crystal, space group, system, functional, remark, electron effective mass [mₑ], observed
PbSnSSe, No. 38, +0.8% uniaxial strain along [100], rev-vdW-DF2, doubtful, 0.13, -
HfZrO4 (hafnium zirconate), No. 7, -, PBE, doubtful, 2.00, -
GaAl2BN4, No. 25, -, LDA, -, 0.37, -
C5Si, P3m1, -, PBE+D3(BJ), -, 0.43, -
H (hydrogen), No. 65, +1.5% shear strain between [010] and [100], r²SCAN+D3(BJ), doubtful, 0.78, -
MoSSe, -, "2D sheet, +3% biaxial strain in its plane", PBEsol, -, 0.42, -
CaSrTi2O6, Amm2, -2% biaxial strain in the (001) plane, PBE, -, 0.63, -
MoSeTe, R3m, -, LDA, -, 0.52, -
GeSb2O6, No. 162, -, PBE, -, 0.48, -
Si (elemental silicon), No. 12, "+3.6% uniaxial strain along [100], other dimensions held", GFN1-xTB (tight binding), doubtful, 0.41, unstrained Si (phase not stated): electron mass 0.19 m_e (smallest effective mass)
ZrSi5C6, No. 156, -, WC, -, 0.72, -
Li2Sr6SbAsO12, No. 148, -0.8% biaxial strain in the (11-20) plane, PBEsol, -, 0.44, -
CdHgZn3S5, No. 160, +0.8% biaxial strain in the (0001) plane, r2SCAN, -, 0.16, -
InAl4GaN6, No. 156, -, PBE, -, 0.37, -
Sn2TiS5Se, P3m1, -, GLLB-SC, -, 1.01, -
In2ClBr, -, 2D sheet, WC, -, 0.34, -
SnSi3O8, No. 12, at 3 GPa, PBEsol, -, 0.38, -
PbS2O5, No. 14, -, PBEsol, doubtful, 1.58, -
HfSn3O8, P2/m, -, PBEsol, -, 0.25, -
GeSi2, No. 15, -1.2% biaxial strain in the (001) plane, PBE, doubtful, 0.26, -
In3TeSeS, Cm, -, TPSS, -, 0.14, -
SnSiGeO6, No. 1, "+2.4% biaxial strain in the (010) plane, other dimensions held", LDA, -, 0.48, -
CdZnSe2, P-4m2, -, r²SCAN+rVV10, -, 0.10, -
GeSiAs2O, Cc, -3.6% biaxial strain in the (100) plane, PBEsol, -, 0.29, -
CdGeO3 (cadmium metagermanate), No. 167, -1% biaxial strain in the (0001) plane, r2SCAN, -, 0.21, -
Ta2O5 (ditantalum pentoxide), No. 25, +2% biaxial strain in the (001) plane, RPBE, -, 0.56, -
SiGeO4, No. 216, -, r2SCAN, -, 0.50, -
Hf3SSe5, No. 146, +1% biaxial strain in the (0001) plane, optB88-vdW, -, 0.55, -
OsSe2 (osmium diselenide), No. 58, -, PBEsol, -, 0.31, -
WMoSe4, No. 187, "+2.4% biaxial strain in the (0001) plane, other dimensions held", GFN1-xTB (tight binding), -, 0.93, -
GaY3N4, No. 215, -, r2SCAN, -, 0.28, -
Ta3NbN4O4, No. 8, "-3% biaxial strain in the (100) plane, other dimensions held", PBEsol, -, 0.73, -